DFT results

crystal  method  remark  calculated band-gap energy of the gate insulator [eV]
amorphous ScTaO4 on GaN  dielectric-dependent PBE0  a learned potential made the glass  5.75
a-Sc₂O₃ on a GaN substrate  dielectric-dependent PBE0  a learned potential made the glass  5.78
a-MgZrO₃ on a 4H-SiC substrate  dielectric-dependent PBE0  a learned potential made the glass  5.96
amorphous Al0.8Si0.2O0.97N0.42 on 4H-SiC  dielectric-dependent PBE0  a learned potential made the glass  5.90
amorphous Al0.8Sc0.2O1.5 on 4H-SiC  dielectric-dependent PBE0  a learned potential made the glass  6.98
a-Hf₀.₈La₀.₂O₁.₉ on a GaN substrate  dielectric-dependent PBE0  a learned potential made the glass  6.22
a-PTaO₅ on a 4H-SiC substrate  dielectric-dependent PBE0  a learned potential made the glass  6.41
a-Lu₀.₆P₀.₄O₁.₁₆N₀.₅ on a 4H-SiC substrate  dielectric-dependent PBE0  a learned potential made the glass  5.73
a-TaTbO₄ on a 4H-SiC substrate  dielectric-dependent PBE0  a learned potential made the glass; 4f levels left out  5.91
amorphous BScO3 on GaN  dielectric-dependent PBE0  a learned potential made the glass  7.49
amorphous Al0.5Si0.5O0.39N0.91 on 4H-SiC  dielectric-dependent PBE0  a learned potential made the glass  4.91